LDA gives Y,Ta-codoped polar orthorhombic HfO2 (Pca2₁) with 3.12% Y and 3.12% Ta on the cation sites (stress-free, one quasi-random Hf30YTaO64 cell) (remark: not checked against measurements) an a-axis lattice parameter of 5.186 angstrom, a b-axis lattice parameter of 4.983 angstrom and a c of 5.003 angstrom.
r2SCAN gives zinc blende ZnO with Sc on 4.17% of the cation sites and compensating vacancies on 2.08% of the cation sites (stress-free, one quasi-random Zn45Sc2O48 cell) an a-axis lattice parameter of 4.565 angstrom.